DFT results

one Cl atom replacing one O atom in amorphous In-Zn oxide (In:Zn atomic ratio 5:1), site-averaged, EF at the CBM, relative to ½Cl2 and ½O2 by HISS (remark: a learned potential made the glass; not checked against measurements; the sites that gave a value needn't be typical; some sites trap no further electrons; some of its traps are shallow in r2SCAN, and may ionise in a larger cell) => formation energy in charge state -1 3.62 eV
single Pb atom on freestanding pristine monolayer PtSe2 in the 1T phase by rev-vdW-DF2 on r2SCAN+rVV10 geometries (remark: not checked against measurements) => Eb for penetration through the sheet, from the landing site 2.32 eV, penetration barrier through the sheet from the most stable site 2.52 eV
a 4-layer stack of MoS2 in AbA BaB AbA BaB stacking, sites lettered from the bottom, anions in capitals by rev-vdW-DF2 (remark: not checked against measurements) => site-averaged electrostatic potential difference φ_2 − φ_1 (layers indexed bottom to top) 8.7 mV, site-averaged electrostatic potential difference φ_3 − φ_2 (layers indexed bottom to top) 0.0 mV, site-averaged electrostatic potential difference φ_4 − φ_3 (layers indexed bottom to top) -8.7 mV
a-InGaZnO4, O atom (bonded to 2 In and 2 Ga; 3.23 Å from the defect) at an O vacancy (charge +2; the missing O was bonded to 2 In, 1 Ga and 1 Zn; nearest metals Ga at 2.2 Å, Zn at 2.4 Å, In at 2.4 Å, In at 3.0 Å and Zn at 3.4 Å) by r2SCAN (remark: such values missed their lab check; a learned potential made the glass) => ¹⁷O quadrupole coupling C_Q (eQV_zz/h) 3.05 MHz, asymmetry parameter of the nuclear quadrupole interaction 0.42
wurtzite AlN (P63mc), Mo on Al's site, charge +1, 2 unpaired electrons, no free-carrier scattering, 1e20 defects/cm³ by r2SCAN + T-matrix and Boltzmann transport (remark: this method missed its lab check on dopants that give free carriers; the defect's scattering is probably a little low; leaves out scattering by the defect's spin or reorientation) => average defect scattering rate of 2 THz phonons from the force-constant difference alone 0.52 ns⁻¹, average defect scattering rate of 3 THz phonons from the force-constant difference alone 3.6 ns⁻¹, average defect scattering rate of 4 THz phonons from the force-constant difference alone 24 ns⁻¹, average defect scattering rate of 6 THz phonons from the force-constant difference alone 71 ns⁻¹, average defect scattering rate of 8 THz phonons from the force-constant difference alone 69 ns⁻¹, average defect scattering rate of 12 THz phonons from the force-constant difference alone 41 ns⁻¹
amorphous In-Zn mixed oxide with a molar In-to-Zn ratio of 1:5, O atom (bonded to 2 In and 2 Zn; 2.83 Å from the defect) at interstitial H (charge +1; as a hydroxyl; nearest metals Zn at 2.4 Å, Zn at 2.5 Å, Zn at 2.6 Å, Zn at 2.6 Å and Zn at 2.7 Å) by LAK on r2SCAN geometries (remark: such values missed their lab check; a learned potential made the glass; includes a lasting rearrangement of the glass) => ¹⁷O quadrupole coupling C_Q (eQV_zz/h) 3.57 MHz
BN (boron nitride) (#216), twin lamella three spacings thick on (111), for the two interfaces together by r2SCAN (remark: not checked against measurements) => fault energy per unit area 188 mJ/m², unrelaxed fault energy 203 mJ/m²
breakdown of CH2CNCH2 already adsorbed on Al-terminated θ-CuAl2(001) into co-products CH2N* and CH2C* by r2SCAN+rVV10//rev-vdW-DF2 (remark: the same calculation in rev-vdW-DF2 missed its lab check; the surface itself rearranges; the barrier may be too low, as DFT didn't follow the whole path) => ETS − EIS, with the adsorbed reactant as initial state 1.43 eV
CsCl-type RhAl Σ13 (320)[001] symmetric tilt grain boundary by PBEsol (remark: not checked against measurements) => W_sep 3.02 J m-2
Si nitride Si-N bond cleavage by F⁻ (Si(OH)3-NH2 cluster, water as solvent), 2 additional explicit H₂O, etchant at 1 mol L⁻¹, associative reaction path by ωB97M-V/C-PCM//B3LYP-D4 (remark: this method missed its lab check; in ωB97M-V/SMD it lies below a neighboring minimum, so is no barrier from that side) => free energy of the H-transfer transition state TS3 relative to the isolated reactants at 25 °C 24.1 kJ/mol
YAG garnet, N substituting for O by r2SCAN with HSE06 band edges (remark: such peaks were too low in GaN; this method missed its lab check on levels) => free-to-bound emission peak (radiative electron capture, initial q = 0) 2.15 eV
sphalerite-type Ga0.75Sc0.25N with La occupying 16.7% of the cation sublattice, no applied stress, one SQS realization with cell contents Ga28Sc12La8N48 by LDA (remark: not checked against measurements) => total energy relative to the wurtzite structure 44.0 meV per formula unit
B19 AuCd by RPBE (remark: not checked against measurements) => ħ²ω_p² (Drude, E ∥ a) 77.2 eV², squared Drude plasma frequency (ħω_p)² along b 68.5 eV², ħ²ω_p² (Drude, E ∥ c) 69.6 eV²
the reaction Rh(CH2CHCH2)(CO)2* + O* → Rh(CH2CHCH)(CO)2* + OH* on Rh(111) by RPBE//rev-vdW-DF2 => transition-state energy relative to the separately adsorbed reactants 1.77 eV
H3PO4-induced splitting of Sn(OH)3-OSn(OH)3 (SnO2 model cluster) at its Sn–O bond under aqueous conditions, 3 additional explicit water molecules, 1 M etchant, pathway in which the metal first binds the incoming group by r2SCAN-D4/SMD//B3LYP-D4 (remark: this method missed its lab check; in ωB97M-V/SMD it lies below a neighboring minimum, so is no barrier from that side; includes the metal's uptake of water; the metal may hold too few waters; forms with a further bridge, which can be much lower, were left out) => Gibbs energy ΔG at 25 °C of transition state 2 (2 hydrogen transfers) referenced to infinitely separated reactants -69.9 kJ/mol, Gibbs free energy change from the isolated reactants to transition state 3 (tin–oxygen bond scission) at 25 °C -70.9 kJ/mol
gas-phase ion-pair dissociation e⁻ + IrHF → IrF⁺ + H⁻ + e⁻ by PBE0-D3(BJ)//ωB97X-D3(BJ) (remark: not checked against measurements; a ground state's spin is unsure) => thermodynamic threshold (T = 0 K) 11.62 eV
substitution of NO3⁻ for H2O in aqueous [Bi(H2O)8]³⁺ to form [Bi(NO3)(H2O)7]²⁺, ligand, in any protonation state: nitrate by ωB97M-V/SMD//B3LYP-D4 with 12 explicit outer waters plus a DLPNO-CCSD(T) correction found without them (remark: the same calculation in ωB97M-V/SMD missed its lab check; the method's mean absolute error on like measurements is 2.3 log units; a species often fell apart among outer waters) => log10 of the stability constant at 25 °C 3.1
interfacial Mg in the Cu(111)/Ti-TiN(111) coincidence interface (Ti-terminated TiN), interfacial solute density of one atom per 0.66 nm², 4:3 surface cells in coincidence at 30°, TiN side strained by -2.4% and -2.4% by RPBE (remark: not checked against measurements; an idealized interface, with no sites tried inside the TiN) => segregation energy at the preferred site with respect to the substitutional position in bulk Cu (negative = exothermic) -0.06 eV
OH-terminated amorphous HfO2 (6.7 OH nm⁻²), reaction Ru(dmpd)2 → Ru(dmpd)* + dmpd* (Ru(dmpd)2 = bis(2,4-dimethylpentadienyl)ruthenium), 1.19 nm² surface unit cell by r2SCAN+rVV10 (remark: this method missed its lab check on barriers; a lower path may exist; crowded by its periodic images; one patch of a glass that a learned potential made; other bonds change too; the saddle may be that of another motion) => activation energy Ea referenced to the adsorbed state 2.97 eV, apparent barrier (transition state vs. separated reactants) 1.48 eV
gas-phase dissociative electron attachment e⁻ + TiCpMe → TiCp + CH3⁻ by r2SCAN-D4//ωB97X-D3(BJ) (remark: not checked against measurements; a ground state's spin is unsure) => thermodynamic threshold (T = 0 K) 2.94 eV
amorphous In-Ga mixed oxide with a molar In-to-Ga ratio of 3:1, O atom (neighbours In at 2.14 Å (which has 5 O), In at 2.18 Å (6 O), In at 2.29 Å (4 O), In at 2.34 Å (6 O); 2.76 Å from the defect) at an O vacancy (charge 0; the missing O was bonded to 3 In; nearest metals In at 1.7 Å, In at 2.0 Å, In at 2.1 Å, In at 3.7 Å and In at 3.7 Å) by r2SCAN (remark: such values missed their lab check; a learned potential made the glass; the structure isn't a minimum in HSE06; it may ionize in a larger cell; the sign means little, as η is near 1) => ¹⁷O quadrupole coupling C_Q (eQV_zz/h) -1.43 MHz, asymmetry parameter of the nuclear quadrupole interaction 0.79
In3AlAs4 (P-43m), O on As's site, an ordered alloy, with the pure elements as reservoirs by HSE06 (remark: not checked against measurements) => defect formation energy at mid-gap -0.95 eV, energetically most favorable charge state, Fermi level halfway between VBM and CBM 1 e, E_form at the VBM (q = +1) -1.47 eV, E_form at the VBM (q = -1) 0.11 eV
β-silicon nitride, S substituting for N, N 2c site on the threefold axis, +1 charge state by PBEsol (partly with r2SCAN force constants) + T-matrix (remark: not checked against measurements; the defect's scattering is probably a little low; a weak resonance can come from the cell's size; this method makes the pure crystal's conductivity far too high) => phonon-scattering resonance frequency f_res 4.9 THz
SiHCl2 adsorbed on Si-terminated ZrSi2(021) (axes c < a < b) by rev-vdW-DF2 (remark: this method missed its lab check) => formation energy E_f with respect to gaseous HCl, SiH4 and H2 -2.72 eV